Simulation summary

With DFT (r2SCAN), we obtain for ScRh3B2 (space group P6/mmm) a calculated density of 8.28 g/cc, a decomposition energy (negative if stable) of 21 meV per atom, a cohesive energy (E_coh) of 6.17 eV per atom and a density of states at the Fermi energy of 0.37 per eV per atom.

With r2SCAN+U, we obtain for RaAgCoF6 (space group F-43m) a high-frequency dielectric constant of 2.72, a lowest optical phonon frequency at Γ of -46 1/cm and a highest zone-centre vibrational frequency including the LO shift of 618 1/cm.

With r2SCAN+rVV10, we obtain for ZrGeTe3Se (space group P21/m) a smallest effective mass of holes parallel to the layers of 0.16 m₀ and a maximum-to-minimum intralayer m_h* ratio of 51.7.

Calculations on K2NaGaP2 (space group Ibam) with vdW-DF3-opt2 yield a calculated density of 2.58 g/cc and a decomposition energy (negative if stable) of -55 meV per atom. Measurements on K2NaGaP2 (Ibam) find a density of 2.521 g/cm³ (orthorhombic, X-ray density).